Simulation summary

SiH3Cl on Si-terminated C54 TiSi2(111) with preadsorbed C6H6 (1.7 nm⁻²), 1.82 nm² cell by rev-vdW-DF2 (remark: this method missed its lab check on clean surfaces; a pose with a barely broken bond is lower; an adsorbed state may be short-lived) => adsorption energy E_ads (negative = bound) -0.54 eV
MeOH adsorbed on fluorinated bixbyite Y2O3(111), with 9.3 F per nm², coverage 0.52 per nm², intact by RPBE-D3//r2SCAN+rVV10 (remark: not checked against measurements; one of several forms of this termination) => adsorption energy (negative if bound) -0.71 eV
Pt(CH2CHCH2)2 adsorbed on silicon-terminated PtSi(011) (lattice axes b < a < c) with a precoverage of 5.7 Cl per nm², 1.58 nm² cell by r2SCAN+rVV10//rev-vdW-DF2 (remark: the same calculation in rev-vdW-DF2 missed its lab check on clean surfaces) => adsorption energy E_ads (negative = bound) -0.83 eV, weakening of adsorption relative to the clean surface (positive if weaker) 3.62 eV
N2H4 on Ru(10-15) with 2.4 Me-amd nm⁻² preadsorbed, 1.69 nm² cell, Me-amd: N,N'-dimethylacetamidinate by optB88-vdW//rev-vdW-DF2 (remark: the same calculation in rev-vdW-DF2 missed its lab check on clean surfaces) => adsorption energy E_ads (negative = bound) -1.45 eV